{"compound": "initially bare rutile TiO2(110), after adsorbing 7.8 HBr per nm²", "system": "1.15 nm² cell", "method": "rev-vdW-DF2//r2SCAN+rVV10", "remark": "sensitive to the slab's thickness", "shift of the vacuum level from the unmodified surface, relative to the potential deep in the slab [eV]": 0.96}
{"compound": "hydroxylated m-ZrO2(-111) (4.5 bridging OH nm⁻²) after exchange of 0.8 OH nm⁻² for Cl", "system": "1.33 nm² surface cell", "method": "HSE06//r2SCAN+rVV10", "shift of the vacuum level from the unmodified surface, relative to the potential deep in the slab [eV]": 0.31}
{"compound": "HfO2 (amorphous, initially bare) after O → S substitution at 2.5 nm⁻²", "system": "1.20 nm² surface cell", "method": "HSE06//r2SCAN+rVV10", "remark": "a rebuilt layer, which a real surface needn't reach; one patch of a glass that a learned potential made", "shift of the vacuum level from the unmodified surface, relative to the potential deep in the slab [eV]": 0.33}
{"compound": "Si(100)-(2×1) with mixed OH/H termination (one OH and one H on every dimer, all OH on a common side of the row) in which 2.5 OH/nm² have been swapped for Cl", "system": "1.18 nm² surface cell", "method": "HSE06//r2SCAN+rVV10", "remark": "r2SCAN+rVV10 missed its lab check on level shifts", "shift of the vacuum level from the unmodified surface, relative to the potential deep in the slab [eV]": 0.76}
{"compound": "HF/AlN(10-10) (6.5 molecules nm⁻² adsorbed on the clean surface)", "system": "0.93 nm² surface cell", "method": "r2SCAN+rVV10", "shift of the vacuum level from the unmodified surface, relative to the potential deep in the slab [eV]": 2.24}
{"compound": "surface-fluorinated MgO(111) with an initial bridging F density of 13.1 nm⁻² and 2 additional F in place of each of 3.3 O per nm²", "system": "0.92 nm² surface cell", "method": "HSE06//r2SCAN+rVV10", "remark": "a rebuilt layer, which a real surface needn't reach", "shift of the vacuum level from the unmodified surface, relative to the potential deep in the slab [eV]": -0.18}
{"compound": "a rearranged form of amorphous InGaZnO4 with OH, after replacing 6.9 OH per nm² by Cl", "system": "1.16 nm² cell", "method": "rev-vdW-DF2//r2SCAN+rVV10", "remark": "a rebuilt layer, which a real surface needn't reach; one patch of a glass that a learned potential made", "shift of the vacuum level from the unmodified surface, relative to the potential deep in the slab [eV]": 1.52}
{"compound": "initially bare α-Al2O3(0001), after adsorbing 7.3 HCl per nm²", "system": "1.37 nm² cell", "method": "RPBE//r2SCAN+rVV10", "remark": "a rebuilt layer, which a real surface needn't reach", "shift of the vacuum level from the unmodified surface, relative to the potential deep in the slab [eV]": 2.49}